Formula	Symmetry	Functional	Result
SrHfWO6	#163	r2SCAN	mean Bader basin volume V_Bader of Sr 17.8 Å3; mean Bader basin volume V_Bader of Hf 10.1 Å3; mean Bader basin volume V_Bader of W 8.6 Å3; mean Bader basin volume V_Bader of O 15.7 Å3
TaSb2	#140	r2SCAN	mean Bader basin volume V_Bader of Ta 16.5 Å3; mean Bader basin volume V_Bader of Sb 24.9 Å3
Fe(SO4)F	C2/c	r²SCAN+U	mean Bader basin volume V_Bader of Fe 7.3 Å3; mean Bader basin volume V_Bader of S 3.3 Å3; mean Bader basin volume V_Bader of O 14.6 Å3; mean Bader basin volume V_Bader of F 13.9 Å3
K2ThSe3	#12	r²SCAN+rVV10	mean Bader basin volume V_Bader of K 21.7 Å3; mean Bader basin volume V_Bader of Th 22.4 Å3; mean Bader basin volume V_Bader of Se 41.6 Å3
Eu2Sc2Sn2O	#139	r2SCAN	mean Bader basin volume V_Bader of Eu 22.6 Å3; mean Bader basin volume V_Bader of Sc 11.9 Å3; mean Bader basin volume V_Bader of Sn 43.1 Å3; mean Bader basin volume V_Bader of O 13.9 Å3
LaPt2Ge	#62	r2SCAN	mean Bader basin volume V_Bader of La 20.0 Å3; mean Bader basin volume V_Bader of Pt 22.3 Å3; mean Bader basin volume V_Bader of Ge 15.2 Å3
Mg15In4Al	#123	r2SCAN	mean Bader basin volume V_Bader of Mg 10.6 Å3; mean Bader basin volume V_Bader of In 55.5 Å3; mean Bader basin volume V_Bader of Al 56.9 Å3
TlAlSnTe3	Cmcm	r²SCAN+rVV10	mean Bader basin volume V_Bader of Tl 32.4 Å3; mean Bader basin volume V_Bader of Al 8.8 Å3; mean Bader basin volume V_Bader of Sn 24.6 Å3; mean Bader basin volume V_Bader of Te 43.7 Å3
CaY5	Amm2	r2SCAN	mean Bader basin volume V_Bader of Ca 18.6 Å3; mean Bader basin volume V_Bader of Y 37.5 Å3
Hf2ZrNiPd3As4	Pm	r2SCAN	mean Bader basin volume V_Bader of Hf 13.8 Å3; mean Bader basin volume V_Bader of Zr 13.8 Å3; mean Bader basin volume V_Bader of Ni 13.6 Å3; mean Bader basin volume V_Bader of Pd 18.3 Å3; mean Bader basin volume V_Bader of As 20.9 Å3
Ca2Pd3Ag	#194	r2SCAN	mean Bader basin volume V_Bader of Ca 14.0 Å3; mean Bader basin volume V_Bader of Pd 22.6 Å3; mean Bader basin volume V_Bader of Ag 21.0 Å3
Sr3Zn3Si2	#63	r2SCAN	mean Bader basin volume V_Bader of Sr 21.1 Å3; mean Bader basin volume V_Bader of Zn 26.6 Å3; mean Bader basin volume V_Bader of Si 31.4 Å3
Cr(OH)3	#148	r²SCAN+U	mean Bader basin volume V_Bader of Cr 7.8 Å3; mean Bader basin volume V_Bader of O 13.1 Å3; mean Bader basin volume V_Bader of H 1.5 Å3
Ca6AgAu2	#71	r2SCAN	mean Bader basin volume V_Bader of Ca 19.8 Å3; mean Bader basin volume V_Bader of Ag 57.0 Å3; mean Bader basin volume V_Bader of Au 48.6 Å3
Cs2Sc2HfTe6	C2/m	r²SCAN+rVV10	mean Bader basin volume V_Bader of Cs 39.4 Å3; mean Bader basin volume V_Bader of Sc 11.9 Å3; mean Bader basin volume V_Bader of Hf 15.0 Å3; mean Bader basin volume V_Bader of Te 45.7 Å3
BaY2PtO5	#127	r2SCAN	mean Bader basin volume V_Bader of Ba 22.0 Å3; mean Bader basin volume V_Bader of Y 12.0 Å3; mean Bader basin volume V_Bader of Pt 18.0 Å3; mean Bader basin volume V_Bader of O 12.4 Å3